DFT results

| crystal | system | method | remark | result |
|---|---|---|---|---|
| junction of two Si-terminated CaF2-type NiSi2(111) electrodes separated by a layer of O with an areal density of 3.2 atoms nm⁻² | order bottom → top, close-packed rows parallel, leads in twin relation | PBEsol + Landauer transport | the same calculation in r2SCAN missed its lab check on sharp joins of pure metals; an idealized interface | area-normalized resistance 5.31 fΩ m²; mean electron reflection probability 76.4 %; specific Landauer conductance (per unit area) 0.1439 ×10¹⁵ S/m² |
| Σ7 (0001) twist grain boundary in hcp Re | - | PBEsol + Landauer transport | the same calculation in r2SCAN missed its lab check | area-normalized resistance 0.565 fΩ m²; mean electron reflection probability 46.4 %; specific Landauer conductance (per unit area) 0.8212 ×10¹⁵ S/m² |
| C54 TiSi2(001)/TiSi2(001) interface with 6.8 B atoms/nm² | stacking order from bottom to top, parallel close-packed directions, axes chosen so that a < b < c | LAK + Landauer transport | the same calculation in r2SCAN missed its lab check on sharp joins of pure metals; an idealized interface; a lower structure may exist | area-normalized resistance 2.00 fΩ m²; mean electron reflection probability 52.1 %; specific Landauer conductance (per unit area) 0.2599 ×10¹⁵ S/m² |
| fcc Cu(111) / fcc Rh(111) interface | stacking from bottom to top, 13:12 coincidence cell, strain ≤ 1.1%, close-packed rows rotated by 16° from one crystal to the next | LAK + Landauer transport | the same calculation in r2SCAN missed its lab check; an idealized interface | area-normalized resistance 0.418 fΩ m²; average electron reflection coefficient, incident from the bottom Cu 17.5 %; 1 − T̄ for electrons incident from the upper Rh (T̄ = mean transmission probability) 59.4 %; specific Landauer conductance (per unit area) 0.9195 ×10¹⁵ S/m² |
| fcc-Au Σ9(221) GB (symmetric tilt, [1-10] axis) | - | LAK + Landauer transport | the same calculation in r2SCAN missed its lab check | area-normalized resistance 0.333 fΩ m²; mean electron reflection probability 22.6 %; specific Landauer conductance (per unit area) 0.6785 ×10¹⁵ S/m² |
| Σ29 (423)[11-2] symmetric tilt grain boundary in fcc Ag | - | PBEsol + Landauer transport | the same calculation in r2SCAN missed its lab check | area-normalized resistance 0.249 fΩ m²; mean electron reflection probability 17.8 %; specific Landauer conductance (per unit area) 0.7154 ×10¹⁵ S/m² |
| substitutional Al on the Ir site at the 52.2° Σ75 (3 -4 0)/(2 -11 10) asymmetric grain boundary in CsCl-type IrAl | lowest-energy configuration found, 1.49 antisites/nm² | PBEsol + Landauer transport | the same calculation in r2SCAN missed its lab check on pure metals' clean boundaries; may not be converged | area-normalized resistance 7.68 fΩ m²; mean electron reflection probability 71.4 %; specific Landauer conductance (per unit area) 0.09305 ×10¹⁵ S/m² |
| Σ5 (001) twist grain boundary in fcc Cu | - | LAK + Landauer transport | the same calculation in r2SCAN missed its lab check | area-normalized resistance 0.156 fΩ m²; mean electron reflection probability 14.7 %; specific Landauer conductance (per unit area) 0.9418 ×10¹⁵ S/m² |